According to DFT (PBE), a B1 SrO(001) slab (15.6-Å-thick slab) has a surface energy of 0.51 J/m2.

At the DFT (PBEsol) level, a tetragonal Co2B(101) slab (#140) (4.8-Å-thick slab) shows a mean distance to the nearest neighbour of 2.041 Å, a distance between the film's outermost nuclei of 3.490 Å and a shortest distance between two atoms of 2.013 Å.